Simulation summary

When Fe₃GaTl₂ (P4/mmm) is calculated with DFT (LDA), the minimum optical phonon frequency ω_min at the Γ point (imaginary modes negative) is 62.66 cm⁻¹.

We ran PET-OMat-S (machine-learned potential) on Hf₆NO (R3̄) and found that its minimum optical phonon frequency ω_min at the Γ point (imaginary modes negative) is 88.64 cm⁻¹.

When LiHS (Pmc2₁) is calculated with DFT-PBEsol, the minimum optical phonon frequency ω_min at the Γ point (imaginary modes negative) is 41.61 cm⁻¹, the relative permittivity εr (electronic contribution, averaged over directions) is 3.283 and the n∞ (orientational average) is 1.812.

When Au2InSb (P4/mmm) is calculated with optB88-vdW, the minimum optical phonon frequency ω_min at the Γ point (imaginary modes negative) is 20.69 cm⁻¹.

We ran PET-MAD-S 1.6 (machine-learned potential) on HfNb3Si2Ge2 (Pm) and found that its minimum optical phonon frequency ω_min at the Γ point (imaginary modes negative) is 109.9 cm⁻¹.

We ran MACE-MPA-0 (machine-learned potential) on Co₇Ir (P6̄m2) and found that its minimum optical phonon frequency ω_min at the Γ point (imaginary modes negative) is 104.9 cm⁻¹.

When CoNi₅Ti (I4mm) is calculated with PET-OMat-S (machine-learned potential), the minimum optical phonon frequency ω_min at the Γ point (imaginary modes negative) is 89.23 cm⁻¹.

When Zr₃RuSi₃ (C2/m) is calculated with PET-OMat-S (machine-learned potential), the minimum optical phonon frequency ω_min at the Γ point (imaginary modes negative) is 92.15 cm⁻¹.

When InSeS (P2₁/c) is calculated with PET-MAD-S 1.6 (machine-learned potential), the minimum optical phonon frequency ω_min at the Γ point (imaginary modes negative) is 43.88 cm⁻¹.

When CoAl₂ (I4/mmm) is calculated with DFT-PBEsol, the minimum optical phonon frequency ω_min at the Γ point (imaginary modes negative) is 234.4 cm⁻¹.

We ran PET-OMat-S (machine-learned potential) on AuRhS2 (P2/c) and found that its minimum optical phonon frequency ω_min at the Γ point (imaginary modes negative) is 55.61 cm⁻¹.

When Sc₆TaO₁₂ (R3̄) is calculated with SevenNet-l3i5 (machine-learned potential), the minimum optical phonon frequency ω_min at the Γ point (imaginary modes negative) is 112.2 cm⁻¹.

When YInPbCl₆ (P312) is calculated with SevenNet-0 (machine-learned potential), the minimum optical phonon frequency ω_min at the Γ point (imaginary modes negative) is 19.97 cm⁻¹.

When C₂H₃N (P2₁/c) (at 3 GPa) is calculated with PET-OMAD-S+D3(BJ) (machine-learned potential), the minimum optical phonon frequency ω_min at the Γ point (imaginary modes negative) is 77.99 cm⁻¹.

When In₂Ga₂SeTe₃ (Fmm2) is calculated with PET-MAD-S 1.6 (machine-learned potential), the minimum optical phonon frequency ω_min at the Γ point (imaginary modes negative) is -33.51 cm⁻¹.

When ScVSb (I4/mmm) is calculated with hybrid DFT (HSE06), the minimum optical phonon frequency ω_min at the Γ point (imaginary modes negative) is 65.11 cm⁻¹.

We ran SevenNet-0 (machine-learned potential) on Pb2BiNbO6 (C2/m) and found that its minimum optical phonon frequency ω_min at the Γ point (imaginary modes negative) is -71.18 cm⁻¹.

We ran MACE-MPA-0 (machine-learned potential) on LaLuAl₂O₆ (P3̄m1) and found that its minimum optical phonon frequency ω_min at the Γ point (imaginary modes negative) is 84.61 cm⁻¹.

We ran MACE-MPA-0 (machine-learned potential) on SrHfSb₂O₈ (P3̄m1) and found that its minimum optical phonon frequency ω_min at the Γ point (imaginary modes negative) is -125.2 cm⁻¹.

When Ag3NbSeTe3 (R3m) is calculated with DFT-PBEsol, the minimum optical phonon frequency ω_min at the Γ point (imaginary modes negative) is 38.82 cm⁻¹, the relative permittivity εr (electronic contribution, averaged over directions) is 7.586 and the n∞ (orientational average) is 2.754.

When Ni₃Fe₂Co (Amm2) is calculated with MEAM (force field), the minimum optical phonon frequency ω_min at the Γ point (imaginary modes negative) is -48.54 cm⁻¹.

When ScB4As5 (I-4) is calculated with PET-MAD-S 1.6+D3(BJ) (machine-learned potential), the minimum optical phonon frequency ω_min at the Γ point (imaginary modes negative) is 74.91 cm⁻¹.

We ran PET-OMat-S (machine-learned potential) on Zr₃PdNi₃Bi₄ (Pm) and found that its minimum optical phonon frequency ω_min at the Γ point (imaginary modes negative) is 39.31 cm⁻¹.

When CaCuZnGe₂ (I4̄m2) is calculated with hybrid DFT (HSE06), the minimum optical phonon frequency ω_min at the Γ point (imaginary modes negative) is 62.28 cm⁻¹.

We ran MACE-MPA-0 (machine-learned potential) on AuSbO₂ (R3̄m) and found that its minimum optical phonon frequency ω_min at the Γ point (imaginary modes negative) is -104.3 cm⁻¹.

We ran DFT-PBEsol on La₆UO₁₂ (R3̄) (+1.5% biaxial strain parallel to (0001), zero out-of-plane strain) and found that its minimum optical phonon frequency ω_min at the Γ point (imaginary modes negative) is 83.34 cm⁻¹, its relative permittivity εr (electronic contribution, averaged over directions) is 4.654, its n∞ (orientational average) is 2.157 and its birefringence (ne − no) is -0.054.

When C₈H₂₈F₆N₂O₄V₂ (P1̄) is calculated with PET-OMat-S+D3(BJ) (machine-learned potential), the minimum optical phonon frequency ω_min at the Γ point (imaginary modes negative) is 44.48 cm⁻¹.

We ran SevenNet-l3i5 (machine-learned potential) on LaZrAs₂ (R3̄m) and found that its minimum optical phonon frequency ω_min at the Γ point (imaginary modes negative) is 89.41 cm⁻¹.

When Sc₃Ag₃VS₈ (R3̄m) is calculated with PET-OMat-S (machine-learned potential), the minimum optical phonon frequency ω_min at the Γ point (imaginary modes negative) is -30.28 cm⁻¹.

When NbNi7 (Fm-3m) is calculated with PET-OMat-S (machine-learned potential), the minimum optical phonon frequency ω_min at the Γ point (imaginary modes negative) is 103.7 cm⁻¹.

When ZrIrPb (P-62m) is calculated with PET-MAD-S 1.6 (machine-learned potential), the minimum optical phonon frequency ω_min at the Γ point (imaginary modes negative) is 14.62 cm⁻¹.

When ZnY2GeN4 (I-42m) is calculated with DFT (LDA), the minimum optical phonon frequency ω_min at the Γ point (imaginary modes negative) is 147.9 cm⁻¹.